Calculated properties

According to phonons at Γ and the response to a field (r²SCAN), chalcopyrite ZnSiSb2 (temperature: 600, bands: hse06, carriers: electrons, doping: 19) has a relative permittivity ε_r (static, AMSET input) of 15.2 and a ħω_po of 26 meV.
According to r²SCAN+U, Mo4Tl2O13 (R3) has a ρ of 5.21 g/cm^3.